Calculated properties

## TiPtZn [Cmcm, No. 63]
hybrid DFT (HSE06) results
elastic Debye temperature: 295.6 K

## InGa2Al3Sb6 [P3m1, No. 156]
DFT (r2SCAN) results
volume: 30.2 Å³ per atom

## Cu2CdGeSe2Te2 [C2, No. 5]
DFT (PBEsol) results
formation energy: -0.21 eV per atom

## BaSr3I4Br4 [Pm]
DFT (r2SCAN) results
static dielectric constant: 10.9

## In4NSbAs2 [Pm, No. 6]
r2SCAN+D3(BJ)-ATM results
formation energy: -0.12 eV per atom

## ordered ScAl0.25Ga0.75 [Cm, No. 8], at 10 GPa
hybrid DFT (HSE06) results
density of states within about 0.2 eV of the Fermi level: 0.690 states/eV per atom

## SrAg2Ga [R-3m, No. 166], ε_[1-100] = +1.6%, uniaxial
OFR2 results
density of states within about 0.2 eV of the Fermi level: 0.488 states/eV per atom
mean Fermi velocity: 6.851 10⁵ m/s

## AlB5P5As [Pm]
PET-OMat-S (machine-learned potential) results
bulk modulus: 125 GPa